Computed values

At the TASK level, near-interface H interstitial in the o-Hf0.5Zr0.5O2(100)/a-SiO2 stack (6.4 Å into the amorphous SiO2 from interface 1, bonded to 1 O at charge +1, bonded to 1 Si at charge -1) (remark: one site in one model; a metastable level in HSE06; the H stays a proton, with its electrons on the stack's own atoms; the same calculation in HSE06 missed its lab check) shows a trap energy above the o-Hf0.5Zr0.5O2 valence band maximum, +1/0 transition of 3.84 eV.